Simulation summary

Within LAK on r²SCAN geometries, an O atom (bonded to 1 In and 2 Ga; 3.12 Å from the defect) at interstitial H (charge -1; as H on metal; nearest metals In at 1.8 Å, Zn at 2.0 Å, Ga at 2.9 Å, Ga at 3.0 Å and Ga at 3.2 Å) in amorphous InGaZnO4 (remark: such values missed their lab check; a learned potential made the glass; usually not the lowest form at this charge; includes a lasting rearrangement of the glass) is found to have a ¹⁷O quadrupole coupling C_Q (eQV_zz/h) of 5.52 MHz.